First-principles data

r2SCAN+rVV10 gives the removal of one surface atom as CCl2(g) on diamond(100)-(2×1) with each dimer atom capped by one H, plus 2.0 nm⁻² adsorbed HCl (1.01 nm² cell) (remark: not checked against measurements; a rebuilt layer, which a real surface needn't reach; an upper bound) a removal energy (at the easiest site found, with any ligands taken from the surface) of 6.27 eV. r2SCAN+rVV10 predicts that the removal of one surface atom as Ru(g) on Ru(10-10) + 8.7 Br/nm² (adsorbed on the bare surface) (0.92 nm² cell) (remark: not checked against measurements; an upper bound; its electronic state is in doubt; r2SCAN+rVV10's magnetism here may be an artefact) has a removal energy (at the easiest site found, with any ligands taken from the surface) of 7.39 eV. r2SCAN+rVV10 gives the removal of one surface atom as TiI(g) on I-covered TiN(100) at a coverage of 8.4 I atoms/nm², starting from the clean surface (0.71 nm² cell) (remark: not checked against measurements; an upper bound) a removal energy (at the easiest site found, with any ligands taken from the surface) of 6.94 eV. HSE06//r2SCAN+rVV10 gives the removal of one surface atom as H2O(g) on SrO-terminated tetragonal SrTiO3(001), hydroxylated and reconstructed, with bridging OH (two Sr each) and lattice OH, plus 5.0 adsorbed HF per nm² (1.21 nm² cell) (remark: not checked against measurements; a rebuilt layer, which a real surface needn't reach; an upper bound) a removal energy (at the easiest site found, with any ligands taken from the surface) of 0.58 eV.